With MACE-MPA-0 (machine-learned potential), we obtain for TiNbGe4 (110) (space group F222, #22) (8.7 Å thick) a surface energy of 1.83 J/m2. With SevenNet-0 (machine-learned potential), we obtain for the (001) surface of Cu (space group Fm-3m) (5.5 Å film) a surface energy of 1.45 J/m2. Measurements on Cu (Fm-3m) find a mean surface energy of 1.72 J/m² (solid at melting point). Calculations on In2AlP2Sb (100) (space group Imm2, #44) (8.4 Å thick) with PBEsol+D3(BJ) (remark: doubtful: it includes the strain energy of another functional's geometry) yield a surface energy of 0.86 J/m2. With DFT (PBE), we obtain for the (0001) surface of α-Ga2O3 (space group R-3c) (6.8 Å film) a surface energy of 0.83 J/m2. With rSCAN, we obtain for the (0001) surface of hcp Li (space group P63/mmc) (12.7 Å film) a surface energy of 0.49 J/m2. Calculations on the (100) surface of IrCoGeSi (space group P21) (9.4 Å film) with DFT (PBE) yield a surface energy of 1.16 J/m2. Calculations on the (100) surface of LiSiNO (space group Pca21) (13.1 Å film) with DFT (PBEsol) (remark: doubtful: it includes the strain energy of another functional's geometry) yield a surface energy of 1.65 J/m2. Calculations on WMoN (110) (space group I41md, #109) (4.5 Å thick) with SevenNet-l3i5 (machine-learned potential) yield a surface energy of 2.31 J/m2. Calculations on HfSnS4 (110) (space group Imma, #74) (7.7 Å thick) with r2SCAN meta-GGA yield a surface energy of 0.46 J/m2. With DFT (PBEsol), we obtain for monoclinic niobium ditelluride (010) (5.4 Å thick) a surface energy of 0.69 J/m2. Calculations on HfZrSiGe (100) (space group Pmn21, #31) (5.7 Å thick) with DFT (PBEsol) yield a surface energy of 1.88 J/m2. Calculations on rhenium ditelluride (001) (space group Pa-3, #205) (13.1 Å thick) with DFT (PBE) yield a surface energy of 0.50 J/m2. Calculations on SnGeS2 (010) (space group Cm, #8) (3.9 Å thick) with r2SCAN meta-GGA (remark: doubtful: it includes the strain energy of another functional's geometry) yield a surface energy of 0.02 J/m2. With DFT (PBE), we obtain for yttrium tetraboride (100) (space group P4/mbm, #127) (10.5 Å thick) (remark: doubtful: it includes the strain energy of another functional's geometry) a surface energy of 2.63 J/m2. Calculations on the (11-20) surface of MgHg4S5 (space group R3m) (8.4 Å film) with DFT (PBE) yield a surface energy of 0.21 J/m2. Calculations on cinnabar cadmium telluride (10-10) (17.0 Å thick) with DFT (PBEsol) yield a surface energy of 0.45 J/m2.